When an N atom (bonded to 2 C and Hf, and to Mo of the surface) of intact adsorbed HfCp(NMe2)3 on clean (110) surface of molybdenum (adsorbed at an areal density of 0.89/nm²) is calculated with r²SCAN+rVV10 (remark: partly dissociated, with a bond stretched by over 18%), the bond length N-C is 1.47 Å, the bond length N-Hf is 2.24 Å, the bond length N-Mo (to the surface) is 2.23 Å and the height above the adsorbate-free surface's top heavy atom is 2.4 Å.
We ran r²SCAN+rVV10 on an N atom (in C2H8NSi; bonded to 2 C and Si, and to Al of the surface) of reacted SiH3(NMe2) (split into C2H8NSi (on Al and N) and H (on Al)) on bare AlN(10-10) (coverage 1.08 per nm²) (remark: other products may be lower) and found that its bond length N-C is 1.49 Å, its bond length N-Si is 1.86 Å, its bond length N-Al (to the surface) is 2.01 Å and its height above the adsorbate-free surface's top heavy atom is 1.8 Å.
When an N atom (bonded to 2 C and Sn; one of 2 alike) of intact adsorbed Sn(NMe2)4 on bare (-111) surface of monoclinic HfO2 (adsorbed at an areal density of 0.76/nm²) is calculated with r²SCAN+rVV10, the bond length N-C is 1.44 Å, the bond length N-Sn is 2.07 Å and the height above the adsorbate-free surface's top heavy atom is 2.7 Å.
We ran r²SCAN+rVV10 on an N atom (in C4H13HfN2O; bonded to 2 C and Hf, and to Ga of the surface) of the adsorbed product of the step O-Hf(NMe2)3* + H2O → O-Hf(NMe2)2(OH)* + HNMe2 (earlier: Hf(NMe2)4 binds at O-H and loses NMe2 as HNMe2) on InGaZnO4 (amorphous, 6.9 surface OH per nm²) (adsorbed at an areal density of 0.86/nm²) (remark: one small patch, and a learned potential made the glass; the surface is metastable, as it has a lower form; the product may have lower forms) and found that its bond length N-C is 1.47 Å, its bond length N-Hf is 2.26 Å, its bond length N-Ga (to the surface) is 1.98 Å and its height above the adsorbate-free surface's top heavy atom is 0.8 Å.